DFT results

Mg3La4 (space group Cmmm), Sn substituting for Mg, 1 in 12 by DFT-HSE06 → ΔE_sub -1.8 eV
cubic KNaRbSb (space group F-43m, #216), Sn incorporated on the Sb sublattice (Sn(Sb)), substituted fraction x = 1/8 by DFT-PBEsol → ΔE_sub 1.6 eV
YPd2Al3 (space group P6/mmm), Ni substituting for Al, 1 in 18 by SevenNet-0 (machine-learned potential) → ΔE_sub 0.3 eV
ThSi2-type YSi2 (space group I41/amd), Ca substituting for Y, 1 in 10 by DFT-r2SCAN → ΔE_sub 0.6 eV